DFT results

the reaction CH2CO* → CH2* + CO* on Ru(0001) by RPBE//rev-vdW-DF2 (remark: no saddle, as the path falls straight to the products) -> barrier along the proposed path, relative to the adsorbed reactant 0.24 eV, top of the proposed energy profile, with the gas-phase reactant as the zero of energy -0.86 eV
non-crystalline InGaZnO4, In atom (bonded to 6 O; 2.80 Å from the defect) at interstitial H (charge -1; as a hydroxyl; nearest metals Zn at 2.4 Å, Ga at 2.7 Å, In at 2.8 Å, In at 2.9 Å and Zn at 3.3 Å) by HSE06 on r²SCAN geometries (remark: such values missed their lab check, which had only other elements; a learned potential made the glass; metals trap two of the electrons, and in HSE06 such forms are almost never as stable as charge +1; includes a lasting rearrangement of the glass) -> ¹¹⁵In NMR quadrupolar coupling parameter C_Q 160 MHz
Σ3 (112)[1-10] symmetric tilt grain boundary in rock-salt TiN by RPBE (remark: not checked against measurements) -> W_sep (work of separation) 2.38 J/m²
gas-phase dissociative electron attachment e⁻ + Hf(NMe2)(OH) → Hf(NMe2) + OH⁻ by r²SCAN-D4//ωB97X-D3(BJ) (remark: not checked against measurements) -> thermochemical threshold Eth(0 K) 3.80 eV